Relaxed structures from a DFT study of As on Al's site at the Al core of the 30° Shockley partial in AlAs (F-43m)

They can include metastable forms and reference structures, such as a clean host or a free molecule. Learned potentials proposed many of the starting structures, and made any amorphous part.

The defect in the perfect supercell (Al287As289, charge +2), relaxed in r2SCAN:
576
Lattice="20.8685 -19.675 0 20.8685 19.675 0 0 0 16.0646" pbc="T T T"
As 20.871 -17.212 0
Al 23.191 -16.394 0
As 16.232 -13.937 -0.001
As 23.189 -13.935 -0.001
Al 18.551 -13.116 0
Al 25.506 -13.119 0.001
As 11.594 -10.659 0
As 18.551 -10.658 -0.001
As 25.507 -10.656 -0.001
Al 13.913 -9.838 0
Al 20.868 -9.837 0
Al 27.821 -9.844 0.008
As 13.913 -7.38 0
As 20.869 -7.378 -0.001
Al 9.277 -6.561 0
Al 16.231 -6.56 0
Al 23.184 -6.555 0
As 9.275 -4.102 0
As 16.23 -4.1 0
As 23.182 -4.097 0
As 30.122 -4.083 0.003
As 37.115 -4.083 0.015
Al 4.644 -3.279 0
Al 11.594 -3.284 0
Al 18.546 -3.279 0
Al 25.493 -3.271 0.003
As 4.639 -0.82 0
As 11.593 -0.823 0
As 18.547 -0.819 0
As 25.5 -0.816 0
As 39.423 -0.813 0.001
Al 0.011 0.007 0
Al 6.958 -0.004 0
Al 13.912 -0.008 0
Al 20.864 0 0
Al 27.813 0.009 0.003
Al 34.787 0.007 0.009
As 6.955 2.457 0
As 13.912 2.455 0.001
As 20.867 2.46 0
As 27.822 2.463 0
As 34.782 2.459 -0.001
Al 9.273 3.267 0
Al 16.23 3.269 0.001
Al 23.185 3.28 0
Al 30.14 3.281 0
Al 37.103 3.282 0.001
As 9.27 5.733 0.001
As 16.233 5.735 0.003
As 23.187 5.739 0
As 30.144 5.737 -0.001
Al 11.59 6.524 0.003
Al 18.555 6.549 0
Al 25.506 6.559 0
Al 32.463 6.559 0
As 11.584 8.998 0.015
As 18.556 9.013 0.002
As 25.506 9.018 0
Al 20.88 9.835 0
Al 27.827 9.836 0
As 13.925 12.288 0.021
As 20.873 12.295 0.003
As 27.825 12.295 0
Al 23.197 13.119 0.001
As 23.191 15.577 0.001
Al 18.581 16.412 0.003
Al 30.128 -6.522 0.063
Al 32.423 -3.276 0.063
Al 19.714 -16.391 2.009
As 19.711 -13.934 2.008
As 26.663 -13.939 2.009
Al 15.073 -13.115 2.008
Al 22.029 -13.115 2.008
As 15.073 -10.658 2.007
As 22.029 -10.656 2.007
As 28.978 -10.664 2.013
Al 10.436 -9.839 2.008
Al 17.391 -9.837 2.007
Al 24.345 -9.838 2.009
As 10.434 -7.38 2.008
As 17.391 -7.379 2.007
As 24.353 -7.378 2.003
As 31.292 -7.389 2.026
Al 12.754 -6.561 2.008
Al 19.708 -6.557 2.008
Al 26.665 -6.553 2.01
As 5.798 -4.101 2.008
As 12.753 -4.101 2.008
As 19.707 -4.098 2.008
As 26.658 -4.097 2.008
As 33.629 -4.084 2.026
Al 8.118 -3.283 2.008
Al 15.071 -3.283 2.008
Al 22.021 -3.277 2.009
Al 28.962 -3.263 2.027
Al 35.953 -3.258 2.025
As 1.161 -0.819 2.008
As 8.116 -0.822 2.008
As 15.071 -0.822 2.008
As 22.024 -0.818 2.009
As 28.98 -0.813 2.008
As 35.945 -0.811 2.013
Al 3.483 0 2.008
Al 10.435 -0.007 2.008
Al 17.388 -0.003 2.009
Al 24.339 0.004 2.01
Al 31.299 -0.001 2.01
Al 38.269 0.01 2.012
As 3.478 2.459 2.008
As 10.433 2.456 2.008
As 17.39 2.459 2.01
As 24.344 2.462 2.009
As 31.306 2.454 2.003
As 38.262 2.464 2.009
Al 5.797 3.274 2.009
Al 12.752 3.267 2.009
Al 19.708 3.276 2.009
Al 26.661 3.283 2.009
Al 33.623 3.282 2.009
As 12.752 5.733 2.012
As 19.709 5.738 2.01
As 26.665 5.74 2.008
As 33.623 5.738 2.007
Al 8.11 6.546 2.012
Al 15.066 6.554 2.002
Al 22.03 6.557 2.009
Al 28.984 6.558 2.008
As 15.068 9.036 2.006
As 22.029 9.017 2.01
As 28.985 9.016 2.008
Al 10.419 9.82 2.025
Al 17.398 9.832 2.004
Al 24.351 9.837 2.009
As 17.373 12.294 2.006
As 24.347 12.296 2.01
Al 19.712 13.123 2.002
Al 26.669 13.115 2.009
As 19.714 15.578 2.012
Al 22.039 16.399 2.009
Al 33.571 -6.522 2.052
As 20.87 -17.213 4.016
Al 23.19 -16.396 4.016
As 16.233 -13.934 4.016
As 23.187 -13.937 4.016
Al 18.552 -13.114 4.016
Al 25.503 -13.12 4.017
As 11.595 -10.659 4.016
As 18.551 -10.656 4.015
As 25.503 -10.659 4.016
Al 13.914 -9.838 4.016
Al 20.868 -9.836 4.015
Al 27.815 -9.842 4.021
As 13.914 -7.38 4.016
As 20.871 -7.378 4.014
As 27.819 -7.381 4.018
Al 9.276 -6.561 4.016
Al 16.232 -6.559 4.016
Al 23.186 -6.556 4.014
Al 30.124 -6.55 4.035
As 9.275 -4.102 4.016
As 16.23 -4.1 4.016
As 23.183 -4.098 4.015
As 30.139 -4.095 4.019
As 37.106 -4.093 4.021
Al 4.642 -3.28 4.016
Al 11.594 -3.283 4.016
Al 18.547 -3.279 4.017
Al 25.495 -3.274 4.018
Al 32.448 -3.263 4.035
As 4.638 -0.822 4.016
As 11.593 -0.823 4.016
As 18.548 -0.818 4.017
As 25.503 -0.818 4.015
As 32.464 -0.813 4.018
As 39.423 -0.815 4.017
Al 0.008 0.005 4.016
Al 6.958 -0.005 4.016
Al 13.911 -0.006 4.016
Al 20.864 0.001 4.017
Al 27.817 0.009 4.018
Al 34.782 0.012 4.021
As 6.955 2.456 4.016
As 13.912 2.457 4.017
As 20.867 2.461 4.017
As 27.824 2.463 4.015
As 34.783 2.464 4.016
Al 9.273 3.269 4.016
Al 16.227 3.279 4.014
Al 23.185 3.281 4.017
Al 30.142 3.279 4.014
Al 37.103 3.286 4.017
As 9.272 5.732 4.017
As 16.226 5.747 4.013
As 23.186 5.74 4.017
As 30.145 5.736 4.014
Al 11.587 6.544 4.019
Al 18.549 6.557 4.015
Al 25.506 6.559 4.016
Al 32.463 6.559 4.015
As 11.59 9.01 4.021
As 18.546 9.02 4.016
As 25.505 9.018 4.017
Al 13.901 9.831 4.021
Al 20.87 9.838 4.015
Al 27.827 9.836 4.017
As 13.917 12.294 4.008
As 20.859 12.298 4.013
As 27.824 12.294 4.017
Al 16.234 13.129 4.021
Al 23.186 13.118 4.014
As 23.189 15.576 4.016
Al 18.561 16.406 4.019
Al 19.713 -16.392 6.024
As 19.71 -13.935 6.024
As 26.663 -13.94 6.024
Al 15.074 -13.113 6.024
Al 22.028 -13.116 6.024
As 15.074 -10.657 6.024
As 22.027 -10.657 6.024
As 28.979 -10.663 6.024
Al 10.436 -9.839 6.024
Al 17.392 -9.836 6.024
Al 24.341 -9.839 6.024
Al 31.29 -9.845 6.024
As 10.435 -7.381 6.024
As 17.394 -7.378 6.024
As 24.343 -7.379 6.024
As 31.302 -7.383 6.024
Al 12.754 -6.561 6.024
Al 19.711 -6.558 6.024
Al 26.653 -6.555 6.024
Al 33.609 -6.55 6.024
As 5.797 -4.101 6.024
As 12.753 -4.101 6.024
As 19.707 -4.099 6.024
As 26.66 -4.097 6.024
As 33.626 -4.096 6.024
Al 8.117 -3.283 6.024
Al 15.071 -3.282 6.024
Al 22.022 -3.278 6.024
Al 28.969 -3.269 6.024
Al 35.943 -3.265 6.024
As 1.162 -0.818 6.024
As 8.115 -0.823 6.024
As 15.071 -0.821 6.024
As 22.026 -0.819 6.024
As 28.982 -0.815 6.024
As 35.944 -0.813 6.024
Al 3.483 0 6.024
Al 10.434 -0.007 6.024
Al 17.387 0.002 6.024
Al 24.341 0.003 6.024
Al 31.296 0.011 6.024
Al 38.266 0.009 6.024
As 3.478 2.458 6.024
As 10.433 2.455 6.024
As 17.386 2.466 6.024
As 24.346 2.461 6.024
As 31.304 2.463 6.024
As 38.261 2.464 6.024
Al 5.796 3.274 6.024
Al 12.75 3.27 6.024
Al 19.706 3.28 6.024
Al 26.663 3.283 6.024
Al 33.622 3.286 6.024
As 12.751 5.734 6.024
As 19.706 5.742 6.024
As 26.666 5.74 6.024
As 33.623 5.741 6.024
Al 8.11 6.549 6.024
Al 15.066 6.554 6.024
Al 22.027 6.559 6.024
Al 28.986 6.556 6.024
As 15.069 9.02 6.024
As 22.024 9.02 6.024
As 28.986 9.014 6.024
Al 17.39 9.838 6.024
Al 24.347 9.838 6.024
As 17.387 12.299 6.024
As 24.339 12.297 6.024
Al 19.711 13.122 6.024
Al 26.664 13.115 6.024
As 19.712 15.579 6.024
Al 22.035 16.4 6.024
As 20.87 -17.213 8.032
Al 23.19 -16.396 8.032
As 16.233 -13.934 8.032
As 23.187 -13.937 8.032
Al 18.552 -13.114 8.032
Al 25.503 -13.12 8.031
As 11.595 -10.659 8.032
As 18.551 -10.656 8.033
As 25.503 -10.659 8.031
Al 13.914 -9.838 8.032
Al 20.868 -9.836 8.033
Al 27.815 -9.842 8.027
As 13.914 -7.38 8.032
As 20.871 -7.378 8.034
As 27.819 -7.381 8.03
Al 9.276 -6.561 8.031
Al 16.232 -6.559 8.032
Al 23.186 -6.556 8.034
Al 30.124 -6.55 8.013
As 9.275 -4.102 8.032
As 16.23 -4.1 8.032
As 23.183 -4.098 8.032
As 30.139 -4.095 8.028
As 37.106 -4.093 8.027
Al 4.642 -3.28 8.032
Al 11.594 -3.283 8.032
Al 18.547 -3.279 8.031
Al 25.495 -3.274 8.03
Al 32.448 -3.263 8.013
As 4.638 -0.822 8.032
As 11.593 -0.822 8.032
As 18.547 -0.818 8.03
As 25.503 -0.818 8.032
As 32.464 -0.813 8.03
As 39.423 -0.815 8.031
Al 0.008 0.005 8.031
Al 6.958 -0.005 8.032
Al 13.911 -0.006 8.032
Al 20.864 0.001 8.031
Al 27.817 0.008 8.03
Al 34.782 0.012 8.027
As 6.955 2.456 8.032
As 13.912 2.457 8.031
As 20.867 2.461 8.03
As 27.824 2.463 8.032
As 34.783 2.464 8.032
Al 9.273 3.269 8.031
Al 16.227 3.279 8.034
Al 23.185 3.281 8.031
Al 30.143 3.279 8.034
Al 37.103 3.286 8.031
As 9.272 5.732 8.031
As 16.226 5.747 8.035
As 23.186 5.74 8.03
As 30.145 5.736 8.034
Al 11.587 6.544 8.029
Al 18.549 6.557 8.033
Al 25.506 6.559 8.031
Al 32.463 6.559 8.033
As 11.59 9.01 8.027
As 18.546 9.02 8.032
As 25.505 9.018 8.031
Al 13.901 9.831 8.027
Al 20.87 9.838 8.033
Al 27.826 9.836 8.031
As 13.917 12.294 8.039
As 20.859 12.297 8.035
As 27.824 12.294 8.03
Al 16.234 13.129 8.027
Al 23.186 13.118 8.034
As 23.189 15.576 8.031
Al 18.561 16.406 8.029
Al 19.714 -16.391 10.039
As 19.711 -13.934 10.04
As 26.663 -13.939 10.039
Al 15.073 -13.115 10.04
Al 22.029 -13.115 10.04
As 15.073 -10.658 10.04
As 22.029 -10.656 10.041
As 28.978 -10.664 10.035
Al 10.436 -9.839 10.04
Al 17.391 -9.837 10.04
Al 24.345 -9.838 10.039
As 10.434 -7.38 10.04
As 17.391 -7.379 10.04
As 24.353 -7.378 10.045
As 31.292 -7.389 10.022
Al 12.754 -6.561 10.04
Al 19.708 -6.557 10.04
Al 26.665 -6.553 10.038
Al 33.571 -6.522 9.996
As 5.798 -4.101 10.04
As 12.753 -4.101 10.04
As 19.707 -4.098 10.04
As 26.658 -4.097 10.04
As 33.629 -4.084 10.022
Al 8.118 -3.283 10.04
Al 15.071 -3.283 10.04
Al 22.021 -3.277 10.039
Al 28.962 -3.264 10.021
Al 35.953 -3.258 10.023
As 1.161 -0.819 10.04
As 8.116 -0.822 10.04
As 15.071 -0.822 10.04
As 22.024 -0.818 10.039
As 28.98 -0.813 10.04
As 35.945 -0.811 10.035
Al 3.483 0 10.04
Al 10.435 -0.007 10.04
Al 17.388 -0.003 10.039
Al 24.339 0.004 10.038
Al 31.299 -0.001 10.038
Al 38.269 0.01 10.036
As 3.478 2.459 10.04
As 10.433 2.456 10.04
As 17.39 2.459 10.038
As 24.344 2.462 10.039
As 31.306 2.454 10.045
As 38.262 2.464 10.039
Al 5.797 3.274 10.039
Al 12.752 3.267 10.039
Al 19.708 3.277 10.039
Al 26.661 3.283 10.039
Al 33.623 3.282 10.039
As 12.752 5.733 10.036
As 19.709 5.738 10.038
As 26.665 5.74 10.04
As 33.623 5.738 10.041
Al 8.11 6.546 10.036
Al 15.066 6.554 10.046
Al 22.03 6.557 10.039
Al 28.984 6.558 10.04
As 15.068 9.036 10.042
As 22.029 9.017 10.038
As 28.985 9.016 10.04
Al 10.419 9.82 10.023
Al 17.398 9.832 10.044
Al 24.35 9.837 10.039
As 17.373 12.294 10.042
As 24.347 12.296 10.038
Al 19.712 13.123 10.045
Al 26.669 13.115 10.039
As 19.714 15.578 10.036
Al 22.039 16.399 10.039
As 20.871 -17.212 12.048
Al 23.191 -16.394 12.048
As 16.232 -13.937 12.049
As 23.189 -13.935 12.048
Al 18.551 -13.116 12.048
Al 25.506 -13.119 12.047
As 11.594 -10.659 12.048
As 18.551 -10.658 12.048
As 25.507 -10.656 12.049
Al 13.913 -9.838 12.048
Al 20.868 -9.837 12.048
Al 27.821 -9.844 12.04
As 13.913 -7.38 12.048
As 20.869 -7.378 12.048
Al 9.277 -6.561 12.048
Al 16.231 -6.56 12.048
Al 23.184 -6.555 12.048
Al 30.128 -6.522 11.985
As 9.275 -4.102 12.048
As 16.23 -4.1 12.048
As 23.182 -4.097 12.048
As 30.122 -4.084 12.044
As 37.115 -4.083 12.033
Al 4.644 -3.279 12.048
Al 11.594 -3.284 12.048
Al 18.546 -3.279 12.048
Al 25.493 -3.271 12.045
Al 32.423 -3.276 11.984
As 4.639 -0.82 12.048
As 11.593 -0.823 12.048
As 18.547 -0.819 12.048
As 25.5 -0.816 12.048
As 39.423 -0.813 12.047
Al 0.011 0.007 12.048
Al 6.958 -0.004 12.048
Al 13.912 -0.008 12.048
Al 20.864 0 12.047
Al 27.813 0.009 12.045
Al 34.787 0.007 12.04
As 6.955 2.457 12.048
As 13.912 2.455 12.047
As 20.867 2.46 12.047
As 27.822 2.463 12.048
As 34.782 2.458 12.049
Al 9.273 3.267 12.048
Al 16.23 3.269 12.046
Al 23.185 3.28 12.047
Al 30.14 3.281 12.048
Al 37.103 3.282 12.047
As 9.27 5.733 12.046
As 16.233 5.735 12.045
As 23.187 5.739 12.047
As 30.144 5.737 12.048
Al 11.59 6.524 12.045
Al 18.555 6.549 12.048
Al 25.506 6.559 12.048
Al 32.463 6.559 12.048
As 11.584 8.998 12.033
As 18.556 9.013 12.046
As 25.506 9.018 12.047
Al 20.88 9.835 12.048
Al 27.827 9.836 12.048
As 13.926 12.288 12.027
As 20.873 12.295 12.045
As 27.825 12.295 12.048
Al 23.197 13.119 12.046
As 23.191 15.577 12.047
Al 18.581 16.411 12.045
As 27.835 -7.382 12.061
As 32.47 -0.827 12.061
Al 13.899 9.766 12.07
Al 16.294 13.154 12.07
Al 19.711 -16.396 14.056
As 19.709 -13.938 14.056
As 26.67 -13.93 14.056
Al 15.073 -13.116 14.056
Al 22.028 -13.117 14.056
As 15.073 -10.658 14.056
As 22.029 -10.657 14.056
As 28.987 -10.641 14.056
Al 10.435 -9.839 14.056
Al 17.391 -9.837 14.056
Al 24.344 -9.838 14.056
As 10.434 -7.38 14.056
As 17.391 -7.379 14.056
As 24.348 -7.378 14.056
As 31.277 -7.387 14.056
Al 12.754 -6.561 14.056
Al 19.707 -6.557 14.056
As 33.62 -6.554 14.056
Al 26.656 -6.548 14.056
As 5.798 -4.101 14.056
As 12.753 -4.101 14.056
As 19.706 -4.098 14.056
As 26.655 -4.094 14.056
As 33.622 -4.068 14.056
Al 8.118 -3.283 14.056
Al 15.071 -3.283 14.056
Al 22.021 -3.276 14.056
Al 28.957 -3.26 14.056
Al 36.016 -3.275 14.056
As 1.164 -0.816 14.056
As 8.116 -0.823 14.056
As 15.071 -0.822 14.056
As 22.024 -0.818 14.056
As 28.976 -0.812 14.056
As 35.927 -0.827 14.056
Al 3.486 0.003 14.056
Al 10.435 -0.008 14.056
Al 17.388 -0.003 14.056
Al 24.339 0.005 14.056
Al 31.29 0.006 14.056
Al 38.267 -0.001 14.056
As 3.482 2.463 14.056
As 10.433 2.454 14.056
As 17.389 2.459 14.056
As 24.344 2.462 14.056
As 31.303 2.458 14.056
As 38.256 2.455 14.056
Al 5.801 3.279 14.056
Al 12.752 3.262 14.056
Al 19.709 3.275 14.056
Al 26.661 3.283 14.056
Al 33.622 3.282 14.056
As 12.752 5.729 14.056
As 19.711 5.737 14.056
As 26.665 5.74 14.056
As 33.622 5.737 14.056
Al 15.075 6.525 14.056
Al 8.121 6.553 14.056
Al 22.031 6.556 14.056
Al 28.984 6.558 14.056
As 15.089 8.999 14.056
As 22.031 9.016 14.056
As 28.985 9.016 14.056
Al 10.457 9.766 14.056
Al 17.414 9.822 14.056
Al 24.352 9.837 14.056
As 17.414 12.287 14.056
As 24.347 12.296 14.056
Al 19.742 13.125 14.056
Al 26.669 13.115 14.056
As 19.718 15.58 14.056
Al 22.044 16.402 14.056
Al 13.899 9.766 16.042
Al 16.294 13.154 16.042
As 27.835 -7.382 16.052
As 32.47 -0.827 16.051
